Simulation summary

bixbyite In2O3 [Ia-3], vacancy of In next to a vacancy of O, on the In site with 6 O neighbours at a mean 2.19 Å, net spin 1 μB at charge 0 and 0 μB at charge -1 by DD-r²SCAN (remark: one charge is never the lowest (negative U)) → mass-weighted displacement ΔQ between the charge states (0/-1) 3.27 amu^½ Å, largest displacement of an atom between the charge states (0/-1) 0.17 Å